First-principles data

When a (110) film of Mg4In3Ga2 (about 8 Å thick (on the ordered crystal's own axes), with Cd for the outermost In) is calculated with MS1, the near-Fermi-level density of states (DOS, window half-width ≈ 0.2 eV) is 0.367 states/eV per atom. We ran MVS on TiAl8 (I4/mmm) and found that its near-Fermi-level density of states (DOS, window half-width ≈ 0.2 eV) is 0.487 states/eV per atom. When PtNiZn$_3$ (C2/c) is calculated with HSE12, the near-Fermi-level density of states (DOS, window half-width ≈ 0.2 eV) is 0.217 states/eV per atom. When a thin film exposing the (110) face of HfAl (about 12 Å thick, with titanium in place of the outermost hafnium) is calculated with rev-vdW-DF2, the near-Fermi-level density of states (DOS, window half-width ≈ 0.2 eV) is 1.029 states/eV per atom.